Within HSE12s+SOC, the (100) facet of NbMoO$_{4}$ (I$\bar{4}$m2) (d$_{slab}$ = 7.9 Å) is found to have a computed bandgap of 0.00 eV.
A neutral Ti self-interstitial in ZrTi$_{2}$VS$_{8}$ (P$\bar{1}$) (36-atom cell, chemical potentials of the pure elements) was studied in SevenNet-l3i5 (machine-learned potential), where its E$_{f}$ equals -4.74 eV.
The (001) facet of Au$_{2}$Al (Pnma) (d$_{slab}$ = 8.9 Å) was studied in hybrid DFT (HSE06) (remark: doubtful), where its electronic density of states near the Fermi level (within about 0.2 eV) equals 0.346 states/eV per atom.
A neutral vacancy on the Ta sublattice (site 2 of 2) in Ta$_{4}$VN$_{5}$ (P$\bar{6}$m2) (40-atom simulation cell) was studied in DFT (r2SCAN), where its average outward breathing displacement of the defect's nearest neighbours equals 0.066 Å and its maximum atomic displacement in the host lattice equals 0.150 Å.